Simulation summary

La2CoIrO6 in P21/c by r²SCAN+U -> field gradient Vzz (Ir) -29.0 ×10²¹ V/m², field gradient's asymmetry (Ir) 0.50, quadrupole coupling size (Ir) 572 MHz, highest NQR line (Ir) 298 MHz
Ga2IrCa2 in #15, iridium-193 Mössbauer spectra by DFT-r2SCAN -> quadrupole splitting (Ir) -1.84 mm/s, field gradient Vzz (Ir) -10.9 ×10²¹ V/m², field gradient's asymmetry (Ir) 0.76
Ga2FeNb6 in #189 by DFT-r2SCAN -> mean spins by Hirshfeld partitioning (Fe) 0.85 μB
V6AlSb in Pm-3 by DFT-r2SCAN -> universal anisotropy index 0.58
CsTeF6 in #166 by DFT-r2SCAN -> formation energy -2.40 eV per atom
AlAuBa2 in #160, gold-197 Mössbauer spectra by r²SCAN+rVV10 -> quadrupole splitting (Au) 3.43 mm/s, field gradient Vzz (Au) 32.3 ×10²¹ V/m², field gradient's asymmetry (Au) 0.00
InAuS2 in #194 by HSE06 with spin–orbit coupling -> undoped carriers of each sign (900 K) 1.1e+15 per cm³
ZnPd5V in #123 by r²SCAN with spin–orbit coupling -> orbital moments (spins along c, V) 0.016 μB, orbital moments (spins along a, V) 0.017 μB
Ir2RhLaB2 in #65, iridium-193 Mössbauer spectra by DFT-r2SCAN -> quadrupole splitting (Ir) -2.20 mm/s, field gradient Vzz (Ir) -12.7 ×10²¹ V/m², field gradient's asymmetry (Ir) 0.88
Au2AgBa8P in #10, gold-197 Mössbauer spectra by DFT-r2SCAN -> quadrupole splitting (Au) -0.83 mm/s, field gradient Vzz (Au) -7.08 ×10²¹ V/m², field gradient's asymmetry (Au) 0.80
FeRu4Al5 in P4/mmm by r²SCAN with spin–orbit coupling -> orbital moments (spins along a, Fe) 0.056 μB
PtVNb6 in #200 by DFT-r2SCAN -> spin wave stiffness 463 meV Å², exchange stiffness 2.1 pJ/m